r2SCAN+rVV10 predicts that the reaction O-[C3H9Si]* + MoO2Cl2 → O-MoOCl2(O[C3H9Si])* at a full inhibitor layer of (dimethylamino)trimethylsilane (bound by SiMe3(NMe2) + H* → SiC3H9* + C2H7N; 2.5 per nm²), less one molecule per cell, on OH-terminated amorphous HfO2 (6.7 OH nm⁻²) (cell footprint 1.19 nm²) (remark: one patch of a glass that a learned potential made) has a Bader charge of the reacting Si atom at the transition state of 2.98 e and a Bader charge of the reacting Mo atom at the transition state of 2.61 e. HSE06-D3(BJ)//r2SCAN+rVV10 predicts that the reaction O-H* + SiMe3(NMe2) → O-SiMe3* + HNMe2 (first ligand exchange) on hydroxylated monoclinic ZrO2(001) surface with a bridging OH density of 7.5 nm⁻² (cell cross-section 1.07 nm² parallel to the surface) (remark: r2SCAN+rVV10 missed its lab check on barriers) has an E_a from the adsorbed state of 0.75 eV, an E_TS − E(separated reactants) of -0.31 eV, a barrier for the back reaction of the adsorbed products of 1.33 eV and an energetic span δE, max(E_j − E_i) with state j after state i, desorption included of 0.75 eV. optB88-vdW//r2SCAN+rVV10 predicts that the reaction SiMe3(NMe2) → SiMe3* + NMe2* (SiMe3(NMe2) = (dimethylamino)trimethylsilane) on OH-terminated amorphous InGaZnO4 (6.9 OH nm⁻²) (cell footprint 1.16 nm²) (remark: r2SCAN+rVV10 missed its lab check on barriers; a lower path may exist; one patch of a glass that a learned potential made; the slab has a lower form) has an activation barrier relative to the adsorbed state of 0.86 eV and an energy of the transition state with respect to the separated reactants of -0.30 eV. r2SCAN+rVV10//rev-vdW-DF2 gives cyclo[CH(SiH2)CHCHCHCH]* ⟶ cyclo[CH(SiH)CHCHCHCH]* + H* on Mo3Si(110) with Si termination (remark: the same calculation in rev-vdW-DF2 missed its lab check) a transition-state energy relative to the adsorbed reactant of 0.33 eV. DD-RSH-CAM gives a substitutional Er impurity at the B site in h-BN a nearest-neighbour Er–N distance, charge state +2 of 2.17 Å, an erbium displacement from the lattice site in the +2 charge state of 1.38 Å, a nearest-neighbour Er–N distance, charge state +1 of 2.07 Å, an erbium displacement from the lattice site in the +1 charge state of 1.22 Å, a nearest-neighbour Er–N distance, charge state 0 of 2.06 Å and an erbium displacement from the lattice site in the 0 charge state of 1.06 Å. HSE06 on r2SCAN geometries gives an O atom (bonded to 3 Ga; 2.26 Å from the defect) at an O vacancy holding two H (charge +2; as one H on metal and a hydroxyl; the missing O was bonded to 1 In and 2 Ga; nearest metals Ga at 2.0 Å, In at 2.0 Å, Ga at 2.5 Å, Zn at 3.5 Å and Ga at 3.5 Å) in non-crystalline In–Ga–Zn oxide with [In]:[Ga]:[Zn] = 2:3:1 (remark: such values missed their lab check; a learned potential made the glass) a C_Q(¹⁷O) of 5.57 MHz. optB88-vdW//rev-vdW-DF2 gives the reaction Al(CH3CH(CH2)CH3)(CH3O)* → Al(CH3O)* + CH3CH(CH2)CH3* on Al-terminated Al3Ta(110) (remark: this method puts whole depositions too far uphill) a reaction energy relative to isolated adsorbed species, without coadsorbate interactions of 0.87 eV. r2SCAN+rVV10 gives the band of the Al-N stretch of NH2 bonded to Al (mixed with the motion of the slab's own bonds; 2 modes per cell) at the reacting site before the step N-H* + HfCl4 → N-HfCl3* + HCl on AlN(10-10), with one NH2 on each top Al and one H on each top N (0.9 nm² cell) a harmonic band position averaged over modes with intensities as weights of 715 cm^-1 and a harmonic freq. (deuterated, H → D) of 692 cm^-1. r2SCAN+rVV10 predicts that the etch step SF6(g) → 3 F (each on 1 Rh) + SF3 (near the surface, with no covalent bond to it), where the SF3 is held as a cation (SF6 breaking its S-F bond) on clean Rh(111) slab (simulation cell with a 0.99 nm² cross-section parallel to the surface) (remark: r2SCAN+rVV10's magnetism here may be an artefact) has a F-S separation at the saddle point (bond broken in the reaction) of 1.75 Å and a lower bound on the imaginary frequency of the transition state of 469 cm^-1. r2SCAN-D4//ωB97X-D3(BJ) gives the reaction BCl2I(g) + e⁻ → BCl2⁺(g) + I(g) + 2e⁻ (remark: not checked against measurements) an E_th (thermochemical, 0 K) of 10.77 eV. rev-vdW-DF2//r2SCAN+rVV10 predicts that AlMe3 adsorbed on bare wurtzite ZnO(10-10) (coverage 0.75 per nm², reacted: split into AlC2H6 (on O and Zn) and CH3 (on Zn), 1 Al-C bond opened) (remark: not checked against measurements; counts from the monomer, though the vapour can be largely dimers; other products may be lower) has an E_ads for reactive adsorption from the gas phase (negative if exothermic) of -2.53 eV. HISS predicts that a substitutional Be impurity at the C site in 4H-SiC (C_k site, net magnetic moment 1 μB when the charge is +3 and 0 μB when it is +2) (remark: it has rearranged away from the named sites) has a mass-weighted lattice relaxation ΔQ between the +3 and +2 charge states of 2.16 amu^½ Å and a maximum displacement of any atom between the q = +3 and q = +2 geometries of 0.27 Å. DLPNO-CCSD(T)/CBS//B3LYP-D4 plus ωB97M-V/SMD solvation gives the aqueous cleavage of the Si-H bond of SiHF2-H by OH⁻ (3 further explicit waters, etchant at 1 mol/L, associative path) (remark: this method missed its lab check; no saddle was found, so a constrained structure stands in for it) a Gibbs free energy of the first transition state (Si-O bond formation and H transfer) relative to the separated reactants at 25 °C of 33.6 kJ/mol and a Gibbs free energy of TS3 (Si–O bond formation with H transfer) relative to the separated reactants at 25 °C of 20.6 kJ/mol. RPBE predicts that fcc Cu Σ7 (321)[-111] symmetrical tilt boundary containing Ti (one solute per 0.96 nm² of boundary area) (remark: only its sign in r2SCAN was checked against measurements) has a ΔW_sep per solute atom (Rice-Wang), solute at the most stable site of either fracture surface, negative for embrittlement of 0.15 eV. r²SCAN predicts that a Zn atom (bonded to 5 O; to 4 O without the defect; 2.55 Å from the defect) at interstitial H (charge +1; as a hydroxyl; nearest metals Zn at 2.5 Å, Zn at 2.5 Å, Zn at 2.7 Å, Zn at 2.9 Å and Zn at 3.2 Å) in gallium zinc oxide (amorphous, 1 Ga per 2 Zn) (remark: not checked against measurements; a learned potential made the glass; includes a lasting rearrangement of the glass; without the cell's charged background, about 0.2 eV higher per unit of positive charge; with the core hole its sign may differ) has a Zn 1s binding energy shift without final-state effects, relative to the Zn average in the defect-free film of 0.46 eV and an initial-state zinc 1s core-electron binding energy minus that of the same atom without the defect of 0.17 eV. HSE06 predicts that an O vacancy in HfZrO4 [Pc] (O site, CN = 2 Hf + 2 Zr, ⟨d⟩ = 2.19 Å, M = 0 μB (q = 0) and 1 μB (q = -1), metastable geometry for q = 0) has a mass-weighted lattice relaxation ΔQ between the 0 and -1 charge states of 2.17 amu^½ Å and a maximum displacement of any atom between the q = 0 and q = -1 geometries of 0.13 Å. rev-vdW-DF2 predicts that Ti(CH3C(CH2)CH3)(N(CH3)2)2Cl adsorbed on Al-terminated γ-TiAl(110) (remark: this method missed its lab check; some starts fell apart, so it may be short-lived) has a ΔE_form, energy zero set by solid Ti and CH4, NH3, HCl and H2 gases of 2.56 eV. LDA gives polar orthorhombic (Pca21) HfO2 with Sr on 6.25% of the cation sites and compensating vacancies on 3.12% of the O sites, with the dopants filling adjacent cation planes in turn, normal to the polar phase's c axis (stress-free, Hf30Sr2O62 cell) (remark: not checked against measurements) a unit-cell dimension a of 5.191 Å, a lattice parameter b of 4.996 Å and a lattice parameter c of 5.047 Å. HSE06 on r2SCAN+rVV10 geometries gives AlN in the NaCl (B1) structure with 18.8% hafnium on the metal sites and compensating metal vacancies on 6.25% of them (zero pressure, one Al36Hf9N48 SQS) (remark: this method missed its lab check) a calculated band gap (counting any defect levels) of 3.00 eV. r²SCAN predicts that O at a vacancy trap on the Si sublattice of RhSi [Pnma] (O with 2 Si and 1 Rh neighbors, including Si vacancy formation, chemical potentials from gaseous O2 for O and the pure element for Si) (remark: not checked against measurements) has a heat of solution without zero-point correction of 1.52 eV and an E_sol (with ZPE) of 1.54 eV. r2SCAN+rVV10//rev-vdW-DF2 predicts that the NH2 adlayer on the Si-terminated NbSi2(10-12) surface (1.53 nm² of surface per periodic cell) (remark: not checked against measurements; the surface itself rearranges) has an average formation energy per adsorbed species at 7.8 per square nanometre, relative to NH3 and H2 in the gas phase of -0.85 eV, an average formation energy per adsorbed species at 9.8 per square nanometre, relative to NH3 and H2 in the gas phase of -0.72 eV, an average formation energy per adsorbed species at 11.7 per square nanometre, relative to NH3 and H2 in the gas phase of -0.57 eV and an average formation energy per adsorbed species at 13.7 per square nanometre, relative to NH3 and H2 in the gas phase of -0.45 eV. LDA predicts that La-substituted wurtzite GaN (16.7% cation-site substitution) ((0001) film, +1% biaxial strain, one Ga40La8N48 SQS) (remark: not checked against measurements) has a k_t^2 of 3.5 %. HSE06-D3(BJ)//r2SCAN+rVV10 with a ωB97M-V cluster correction predicts that the reaction Si2H6(g) → Si2H5* + H* (dissociative adsorption) at two bonded surface atoms (bare Ge and bare Ge) on otherwise H-terminated Si(110) (cell cross-section 1.25 nm² parallel to the surface) (remark: r2SCAN+rVV10 missed its lab check on barriers) has an E_a from the adsorbed state of 0.77 eV, an E_TS − E(separated reactants) of 0.27 eV, a reverse barrier of 2.18 eV and a maximum uphill energy along the reaction pathway, from any state to any later one of 0.77 eV. r²SCAN gives hcp Ca [P6_3/mmc] (remark: not checked against measurements) a contribution of open sheets to the total Fermi surface area of 53 % and a contribution of closed electron sheets to the total Fermi surface area of 47 %.